Computed values

| Compound | Space group | Theory | Free-carrier plasma frequency [eV] | Root-mean-square Fermi velocity [×10⁵ m/s] | Product of resistivity and mean free path [×10⁻¹⁶ Ω m²] | Plasma frequency along the direction where it is lowest [eV] | Largest principal plasma frequency [eV] | Resistivity × MFP along the best axis [×10⁻¹⁶ Ω m²] |
|---|---|---|---|---|---|---|---|---|
| Sr2Ag9Zn6 | P6/mmm, No. 191 | r2SCAN | 5.25 | 8.33 | 16.6 | 4.15 | 6.95 | 10.8 |
| Sr2PtAgAl4 | Amm2, No. 38 | r2SCAN | 4.29 | 6.10 | 17.4 | 3.62 | 4.90 | 14.6 |
| BaAuSn2Ge | I4mm, No. 107 | r2SCAN | 4.61 | 10.6 | 25.8 | 2.13 | 5.44 | 19.1 |
| Fe3Ge | I4/mmm, No. 139 | r2SCAN | 6.19 | 5.64 | 8.69 | 6.17 | 6.24 | 8.53 |